Calculated properties

[derived from AMSET without the carriers' screening of phonons (r²SCAN's bands fitted to HSE06's, with spin-orbit coupling), and from the phonons' Boltzmann equation (r²SCAN+rVV10)] ordered Mg₀.₈Zn₀.₂Se [Cmc2₁], temperature: 900, bands: hse06, carriers: holes, doping: 19: peak p-type ZT at 900 K with the lattice thermal conductivity scaled from 300 K = 0.121
[derived from AMSET without the carriers' screening of phonons (r²SCAN's bands fitted to HSE06's, with spin-orbit coupling), and from the phonons' Boltzmann equation (r²SCAN+rVV10)] NbI2Cl2 [Immm]: peak p-type ZT at 900 K with the lattice thermal conductivity scaled from 300 K = 0.376